Zn₅Mn (Cm); r²SCAN; heat of formation: 0.0 eV/atom
Ag3ZnGa6 (P-3m1); r²SCAN; heat of formation: 0.1 eV/atom
Cd6GeO8 (Fm-3m); r²SCAN; heat of formation: -1.4 eV/atom
beta-manganese tetraborate; r2SCAN+U; heat of formation: -2.6 eV/atom
CsLiBeBr4 (P21/m); r2SCAN+rVV10; heat of formation: -1.6 eV/atom
Ni7Ge4 (P-6m2); r²SCAN; heat of formation: -0.2 eV/atom
Rb2Dy4Cu4S9 (C2/m); r²SCAN; heat of formation: -1.7 eV/atom
NpAg₂Na₂S₄ (C2/m); r²SCAN; heat of formation: -1.2 eV/atom
PuLiOSe (P4/nmm); r²SCAN; heat of formation: -2.4 eV/atom
Ti₈Ca₃S₁₆ (C2/m); r²SCAN; heat of formation: -1.8 eV/atom
C₁₈H₁₁N₃O₂ (P1); r2SCAN+rVV10; heat of formation: 0.1 eV/atom
BiCs₅O₄F₂ (Amm2); r2SCAN+rVV10; heat of formation: -1.9 eV/atom
HfGa₂Cl₄F₂ (C2/m); r2SCAN+rVV10; heat of formation: -2.0 eV/atom
CoMnP₂ (Pmn2₁); r²SCAN; heat of formation: -0.5 eV/atom
C14 FeBe2 (P63/mmc); r²SCAN; heat of formation: -0.2 eV/atom
SrLa2Pt (R3m); r²SCAN; heat of formation: -0.6 eV/atom
C₉H₉BN₆O₃ (P6₃/m); r2SCAN+rVV10; heat of formation: -0.4 eV/atom
AlFe₈Nb₃ (P3m1); r²SCAN; heat of formation: -0.1 eV/atom
Ga₂InMg₃ (P4/mmm); r²SCAN; heat of formation: -0.1 eV/atom
Zn₈Mg₃Ba₃ (Immm); r²SCAN; heat of formation: -0.2 eV/atom
GaPt₃Mg₂ (R3̄m); r²SCAN; heat of formation: -0.8 eV/atom
Sn₈Pd₂Sb (P1); r²SCAN; heat of formation: -0.1 eV/atom
HfAg₂F₈ (P3̄m1); r²SCAN; heat of formation: -2.5 eV/atom
In₅CoHo (P4/mmm); r²SCAN; heat of formation: -0.3 eV/atom